compound	case	functional	remark	result
hydroxylated α-cristobalite SiO2(101) (single silanols, 4.9 OH/nm²)	N atom (in a molecule with no bond to the surface; bonded to 2 C and Hf; accepting an H bond from O; one of 4 alike) of intact adsorbed Hf(NEt2)4, surface coverage 0.61 nm⁻²	HSE06 ΔSCF on r²SCAN+rVV10 geometries	its lab check passed, but had no case like this; at best metastable, as a reacted form is lower	core-level N 1s binding energy (from the vacuum level of the adsorbate-free surface, calibrated to one measured line) 402.88 eV
β-Si3N4(0001) with 6.0 NH2 and 6.0 NH per nm²	surface N atom (bonded to H and Si, and to Hf of the adsorbate; level with the adsorbate-free surface's top heavy atom) beside the adsorbed product of the step N-H* + N-Hf(NH2)3* → (N)2Hf(NH2)2* + NH3 (earlier: HfCl4 binds at N-H and loses Cl as HCl, then NH3 replaces the grafted group's Cl with NH2, releasing HCl (three times)), coverage 0.67 per nm²	HSE06 ΔSCF on r²SCAN+rVV10 geometries	its lab check passed, but had no case like this; the product may have lower forms	core-level N 1s binding energy (from the vacuum level of the adsorbate-free surface, calibrated to one measured line) 400.68 eV; core-level N 1s binding-energy shift (relative to the substrate's own line) 0.24 eV